Calculations on the (111) surface of MgNbAl2 (space group P4/mmm) with DFT-PBEsol yield an electron work function of 4.4 eV.

With r2SCAN+rVV10, we obtain for Na<sub>3</sub>Cu<sub>26</sub> (space group P4/mmm, tetragonal) a V/N of 14 Å³ per atom.